Calculations on Hf0.25Zr0.75O2 with the monoclinic P21/c structure, Ca acceptors on 6.25% of the cation sublattice, O-site vacancies (3.12%) providing charge compensation (stress-free, Zr23Hf7Ca2O62 SQS supercell, one configuration) with r2SCAN+rVV10 yield an ECN of Ca of 5.8, a d_mean(Ca), bond length of 2.279 angstrom, an ECN of Zr of 6.5, a d_mean(Zr), bond length of 2.134 angstrom, an ECN of Hf of 6.7 and a d_mean(Hf), bond length of 2.129 angstrom.